Computed values

- monoclinic Ti2RuO (space group No. 11): DFT (r2SCAN) E_form -1.73 eV/atom
- orthorhombic In2WN4 (space group No. 51): DFT (r2SCAN) E_form -0.16 eV/atom